Calculated properties

compound & symmetry & case & functional & result & expt. \\
\hline
CdSiN$_2$ & I$\bar{4}$2d & - & LDA & lowest optical phonon at the zone centre (negative if imaginary) 127.8 cm⁻¹; mean electronic relative permittivity 5.714; long-wavelength refractive index (mean over directions) 2.390; birefringence (extraordinary less ordinary index) -0.073 & - \\
Cu4S3O & I-42m & - & PBEsol & lowest optical phonon at the zone centre (negative if imaginary) 88.88 cm⁻¹ & - \\
ordered Rb$_{0.5}$K$_{1.5}$NaAs & P3m1 & uniaxial strain ε = -2% along [11$\bar{2}$0] & PBEsol & lowest optical phonon at the zone centre (negative if imaginary) 49.55 cm⁻¹ & - \\
Rb3CuI2 & Immm & - & SG4 & lowest optical phonon at the zone centre (negative if imaginary) 34.44 cm⁻¹ & - \\
SrBr$_3$ & P$\bar{1}$ & - & r2SCAN & lowest optical phonon at the zone centre (negative if imaginary) 42.37 cm⁻¹; mean electronic relative permittivity 3.941; long-wavelength refractive index (mean over directions) 1.985 & - \\
Mg4SSe3 & Pm-3m & - & PBEsol & lowest optical phonon at the zone centre (negative if imaginary) 80.41 cm⁻¹; mean lattice thermal conductivity at 300 K 8.646 W/(m K); mean lattice thermal conductivity at 300 K with a single isotope of each element 8.802 W/(m K) & - \\
TiO$_2$ (titanium(IV) oxide) & Pna2$_1$ & +2% axial strain along [010] at fixed cross-section & r2SCAN & lowest optical phonon at the zone centre (negative if imaginary) 55.30 cm⁻¹; mean electronic relative permittivity 3.000; long-wavelength refractive index (mean over directions) 1.732 & unstrained TiO2 (phase not stated): refractive index = 2.7; unstrained TiO2 (rutile, P42/mnm): electronic permittivity = 7.3 (square of refractive index) \\
Ge$_2$BiGaSe$_5$ & Cm & in the Ge$_2$BiSbSe$_5$ lattice & PBEsol & lowest optical phonon at the zone centre (negative if imaginary) -120.0 cm⁻¹ & - \\
Ba$_2$RhPd & R3m & - & PET-OMAD-S (machine-learned potential) & lowest optical phonon at the zone centre (negative if imaginary) 46.98 cm⁻¹ & - \\
ordered Ga$_{0.75}$Al$_{0.25}$N & I$\bar{4}$2m & uniaxial strain ε = -1.5% along [001] & PBEsol & lowest optical phonon at the zone centre (negative if imaginary) 203.7 cm⁻¹ & - \\
Ag$_2$TeI$_4$ & I4/m & (100) plane strained biaxially by +0.8% & HSE06 & lowest optical phonon at the zone centre (negative if imaginary) 30.39 cm⁻¹ & - \\
Pt$_3$Rh & Pm$\bar{3}$m & in the Mn$_3$Rh lattice & PBEsol & lowest optical phonon at the zone centre (negative if imaginary) 226.9 cm⁻¹ & - \\
BaAl$_2$S$_4$ (barium aluminum sulfide) & I422 & - & PBEsol & lowest optical phonon at the zone centre (negative if imaginary) 45.62 cm⁻¹; mean electronic relative permittivity 4.657; long-wavelength refractive index (mean over directions) 2.158; birefringence (extraordinary less ordinary index) 0.086 & - \\
LuNi$_4$In & F$\bar{4}$3m & - & HSE06 & lowest optical phonon at the zone centre (negative if imaginary) 114.3 cm⁻¹ & - \\
Fr$_2$AgBiBr$_2$Cl$_4$ & I4/mmm & - & r2SCAN+D4 & lowest optical phonon at the zone centre (negative if imaginary) 17.25 cm⁻¹; mean electronic relative permittivity 4.123; long-wavelength refractive index (mean over directions) 2.030; birefringence (extraordinary less ordinary index) 0.136 & - \\
MgCd3S4 & P3m1 & +3% uniaxial strain along [0001], other dimensions held & PBEsol & lowest optical phonon at the zone centre (negative if imaginary) 36.50 cm⁻¹ & - \\
Pb$_3$Sn$_2$S$_5$ & Immm & - & PBEsol & lowest optical phonon at the zone centre (negative if imaginary) -39.62 cm⁻¹ & - \\
Al$_4$AsS$_3$ & I4/mmm & - & HSE06 & lowest optical phonon at the zone centre (negative if imaginary) 70.84 cm⁻¹ & - \\
Pb$_3$HgSn$_2$S$_6$ & C2/m & - & SevenNet-l3i5 (machine-learned potential) & lowest optical phonon at the zone centre (negative if imaginary) 24.45 cm⁻¹ & - \\
Ba2ZrTiO6 & Fm-3m & - & r2SCAN & lowest optical phonon at the zone centre (negative if imaginary) 120.4 cm⁻¹; mean electronic relative permittivity 5.127; long-wavelength refractive index (mean over directions) 2.264; birefringence (extraordinary less ordinary index) 0.000 & - \\
FeRh2In & Fm-3m & - & MACE-MPA-0 (machine-learned potential) & lowest optical phonon at the zone centre (negative if imaginary) 142.8 cm⁻¹ & - \\
In7AlP8 & F-43m & - & PET-MAD-S 1.6+D3(BJ) (machine-learned potential) & lowest optical phonon at the zone centre (negative if imaginary) 51.85 cm⁻¹; mean lattice thermal conductivity at 300 K 31.62 W/(m K); mean lattice thermal conductivity at 300 K with a single isotope of each element 31.82 W/(m K) & - \\
CaInO$_2$I & C2/m & - & PBEsol & lowest optical phonon at the zone centre (negative if imaginary) 45.29 cm⁻¹; mean electronic relative permittivity 4.518; long-wavelength refractive index (mean over directions) 2.126 & - \\
Cs$_2$LiAlCl$_6$ & Fm$\bar{3}$m & at 1 gigapascals & PBEsol & lowest optical phonon at the zone centre (negative if imaginary) 62.37 cm⁻¹; mean electronic relative permittivity 3.210; long-wavelength refractive index (mean over directions) 1.792; birefringence (extraordinary less ordinary index) 0.000 & - \\
KCaYF6 & P-6 & - & r2SCAN & lowest optical phonon at the zone centre (negative if imaginary) 69.17 cm⁻¹; mean electronic relative permittivity 2.327; long-wavelength refractive index (mean over directions) 1.526; birefringence (extraordinary less ordinary index) 0.023 & - \\
Zr$_2$Se & P6$_3$/mmc & - & HSE06 & lowest optical phonon at the zone centre (negative if imaginary) 85.74 cm⁻¹ & - \\
K2LiI2Br & Immm & - & PBEsol & lowest optical phonon at the zone centre (negative if imaginary) -135.3 cm⁻¹; mean electronic relative permittivity 3.112; long-wavelength refractive index (mean over directions) 1.764 & - \\
ordered TiPdGe$_{0.5}$Si$_{0.5}$ & R3m & - & PET-OMat-S (machine-learned potential) & lowest optical phonon at the zone centre (negative if imaginary) 97.67 cm⁻¹; mean lattice thermal conductivity at 300 K 21.29 W/(m K); lattice thermal conductivity across the c axis at 300 K 21.85 W/(m K); lattice thermal conductivity along the c axis at 300 K 20.17 W/(m K); mean lattice thermal conductivity at 300 K with a single isotope of each element 22.65 W/(m K) & - \\
Be3ZnSeTe3 & Pm & -2% biaxial strain in the (100) plane & HSE06 & lowest optical phonon at the zone centre (negative if imaginary) 56.79 cm⁻¹ & - \\
ordered CrIn$_{0.5}$Ga$_{0.5}$O$_4$ & Imm2 & in the Mo$_2$InGaO$_8$ lattice & PBEsol & lowest optical phonon at the zone centre (negative if imaginary) -326.3 cm⁻¹ & - \\
MnCo4InGa2 & Pmmm & - & PBEsol & lowest optical phonon at the zone centre (negative if imaginary) 79.75 cm⁻¹ & - \\
ordered Mg$_{0.25}$Zn$_{0.75}$O & P$\bar{4}$3m & - & MACE-MPA-0 (machine-learned potential) & lowest optical phonon at the zone centre (negative if imaginary) 125.6 cm⁻¹ & - \\